- HfTiGe2O8 [Immm], neutral O vacancy (next to 2 Ge and 1 Ti), 36-atom cell: GGA-PBEsol theoretical widest gap near the Fermi level 0.612 eV, theoretical gap between filled and empty levels 0.000 eV